Computed values

| compound | space group | system | method | remark | quadrupole coupling eQVzz/h of ¹⁴N [MHz] | net spin on the atom (in its Voronoi cell) [electrons] |
|---|---|---|---|---|---|---|
| beta-Si3N4 | P63/m | O on N's site next to P on Si's site, charge -1, spin 1/2, on the N site with 3 Si at a mean 1.73 Å, about C1 symmetry, nucleus: N with 3 Si at 1.72 to 1.74 Å, 3.03 Å from the atom with the most spin | r2SCAN on HSE06 geometries | this charge is never the stable one | -2.42 | 0.044 |
| wurtzite AlN | P63mc | interstitial N, charge +1, spin 1, about Cs symmetry, nucleus: N with 4 Al at 1.84 to 1.91 Å, 2.78 Å from the atom with the most spin, mean of 6 alike | r2SCAN on HSE06 geometries | - | -0.39 | 0.032 |
| Si2N2O | Cmc21 | Zn on Si's site, charge -1, spin 1/2, about C1 symmetry, nucleus: N with 2 Si at 1.65 to 1.67 Å and 1 Zn at 1.93 Å, 3.02 Å from the atom with the most spin | r2SCAN on HSE06 geometries | - | -1.75 | 0.080 |